With HSE06 on r2SCAN geometries, we obtain for a Zn atom (bonded to 3 O and 1 H; to 4 O without the defect; 1.66 Å from the defect) at an O vacancy holding one H (charge -1; as H on metal; the missing O was bonded to 1 In and 3 Zn; nearest metals In at 1.6 Å, In at 1.8 Å, Zn at 2.0 Å, Zn at 3.6 Å and In at 3.9 Å) in InGaZnO4 quenched into the amorphous state at 270 K ps⁻¹ (remark: such values missed their lab check; a learned potential made the glass; metals trap two of the electrons, and in HSE06 such forms are almost never as stable as charge +1; includes a lasting rearrangement of the glass) a quadrupole coupling C_Q of ⁶⁷Zn of 21.4 MHz.